We ran r2SCAN+rVV10 on one CO2 molecule in glassy SiO$_2$ (lowest-energy interstitial site of one cell, centre 3.09 Å from the nearest pristine host atom, shortest contact with the host C···O 3.06 Å) (remark: not checked against measurements; a learned potential made the glass) and found that its solution energy E$_{sol}$ (gas-phase reference, negative = bound) is -0.47 eV and its E$_{sol}$(with ZPE) − E$_{sol}$(without ZPE) is 0.02 eV.